First-principles data

crystal & space group & system & method & density of electronic states g(E) within roughly 0.4 eV on either side of the Fermi level [states/eV per atom] \\
\hline
RbTiPBr$_2$ & P$\bar{6}$m2, No. 187 & - & GGA-PBEsol & 0.302 \\
TaMoS$_2$Se$_2$ & P3m1, No. 156 & neutral missing sulfur atom (V$_{S}$) (next to 3 Mo), 24-site supercell & vdW-DF-cx & 0.461 \\